First-principles data

r2SCAN+rVV10 run on CoCr2Se4 (C2/m) finished: largest site-resolved magnetic moment = 2.79 Bohr magnetons, magnetization = 0.00 T, min(E_non-FM) − E_FM = -35 meV per magnetic atom
r2SCAN run on Na4FeO3 (No. 9) finished: largest site-resolved magnetic moment = 3.16 Bohr magnetons, magnetization = 0.00 T, min(E_non-FM) − E_FM = -14 meV per magnetic atom
r2SCAN run on CsMn4AsS3 (No. 107) finished: largest site-resolved magnetic moment = 3.99 Bohr magnetons, magnetization = 0.00 T, abs((N_↑ − N_↓)/(N_↑ + N_↓)) at E_F = 0.0 %, min(E_non-FM) − E_FM = -350 meV per magnetic atom
r2SCAN+rVV10 run on CsTiCl3 (Imm2) finished: largest site-resolved magnetic moment = 1.40 Bohr magnetons, magnetization = 0.00 T, min(E_non-FM) − E_FM = -98 meV per magnetic atom
r2SCAN+U run on FeSbO4 (No. 18) finished: largest site-resolved magnetic moment = 3.94 Bohr magnetons, magnetization = 0.00 T, min(E_non-FM) − E_FM = -120 meV per magnetic atom
PBE run on Rb2MnTe2 (No. 72) finished: largest site-resolved magnetic moment = 4.08 Bohr magnetons, magnetization = 0.00 T, min(E_non-FM) − E_FM = -169 meV per magnetic atom
r2SCAN run on Na2BN2 (No. 71) finished: largest site-resolved magnetic moment = 0.24 Bohr magnetons, magnetization = 0.00 T, min(E_non-FM) − E_FM = -1 meV per magnetic atom
r2SCAN+U run on Mn4NCl5 (No. 157) finished: largest site-resolved magnetic moment = 3.97 Bohr magnetons, magnetization = 0.00 T, min(E_non-FM) − E_FM = -96 meV per magnetic atom
r2SCAN+U+rVV10 run on CuTiBr4 (No. 4) (remark: the magnetic order is undecided) finished: largest site-resolved magnetic moment = 0.91 Bohr magnetons, magnetization = 0.08 T, min(E_non-FM) − E_FM = 0.0 meV per magnetic atom
r2SCAN+rVV10 run on TlFe2Se2 (No. 12) finished: largest site-resolved magnetic moment = 3.00 Bohr magnetons, magnetization = 0.00 T, min(E_non-FM) − E_FM = -38 meV per magnetic atom
r2SCAN+U run on FeO(OH) (No. 157) finished: largest site-resolved magnetic moment = 3.94 Bohr magnetons, magnetization = 0.58 T, min(E_non-FM) − E_FM = -200 meV per magnetic atom [lab value: FeO(OH) (α (goethite), Pnma): ordered moment 4 μB (for Fe); FeO(OH) (goethite, Pnma): saturation magnetisation 0.0025 T (weak moment from uncompensated spins at vacancies)]
PBE run on LaCrO4 (No. 141) finished: largest site-resolved magnetic moment = 0.73 Bohr magnetons, magnetization = 0.13 T, abs((N_↑ − N_↓)/(N_↑ + N_↓)) at E_F = 100 %, min(E_non-FM) − E_FM = 4 meV per magnetic atom
PBE run on Cr3GeC (No. 63) finished: largest site-resolved magnetic moment = 1.09 Bohr magnetons, magnetization = 0.00 T, abs((N_↑ − N_↓)/(N_↑ + N_↓)) at E_F = 0.0 %
r2SCAN+U run on BaLaTi2O6 (No. 225) finished: largest site-resolved magnetic moment = 0.34 Bohr magnetons, magnetization = 0.09 T, abs((N_↑ − N_↓)/(N_↑ + N_↓)) at E_F = 89 %, min(E_non-FM) − E_FM = 15.3 meV per magnetic atom
r2SCAN run on KCoFeO4 (No. 82) finished: largest site-resolved magnetic moment = 3.25 Bohr magnetons, magnetization = 0.00 T, min(E_non-FM) − E_FM = -639 meV per magnetic atom
PBE run on CrHS2 (No. 109) finished: largest site-resolved magnetic moment = 2.67 Bohr magnetons, magnetization = 0.53 T, min(E_non-FM) − E_FM = 18 meV per magnetic atom
PBE run on Tl2MnF6 (No. 164) finished: largest site-resolved magnetic moment = 2.38 Bohr magnetons, magnetization = 0.00 T, min(E_non-FM) − E_FM = -1 meV per magnetic atom
r2SCAN+U run on BaCo2O3 (Imm2) finished: largest site-resolved magnetic moment = 2.48 Bohr magnetons, magnetization = 0.00 T, min(E_non-FM) − E_FM = -54 meV per magnetic atom
r2SCAN+U run on CoPO4·H2O (No. 15) finished: largest site-resolved magnetic moment = 3.03 Bohr magnetons, magnetization = 0.00 T, min(E_non-FM) − E_FM = -28.4 meV per magnetic atom
r2SCAN run on ScFeC2 (No. 129) finished: largest site-resolved magnetic moment = 2.14 Bohr magnetons, magnetization = 0.00 T, abs((N_↑ − N_↓)/(N_↑ + N_↓)) at E_F = 0.0 %, min(E_non-FM) − E_FM = -73 meV per magnetic atom
r2SCAN+U run on CrBTeO5 (No. 11) finished: largest site-resolved magnetic moment = 2.42 Bohr magnetons, magnetization = 0.00 T, min(E_non-FM) − E_FM = -1 meV per magnetic atom
r2SCAN run on LaYCoN3 (Imm2) finished: largest site-resolved magnetic moment = 1.45 Bohr magnetons, magnetization = 0.29 T, abs((N_↑ − N_↓)/(N_↑ + N_↓)) at E_F = 73 %, min(E_non-FM) − E_FM = 5 meV per magnetic atom
r2SCAN run on LiMnO(SO4) (No. 9) finished: largest site-resolved magnetic moment = 3.15 Bohr magnetons, magnetization = 0.00 T, min(E_non-FM) − E_FM = -16 meV per magnetic atom
r2SCAN run on MnTcF6 (No. 13) finished: largest site-resolved magnetic moment = 4.01 Bohr magnetons, magnetization = 0.00 T, min(E_non-FM) − E_FM = -66 meV per magnetic atom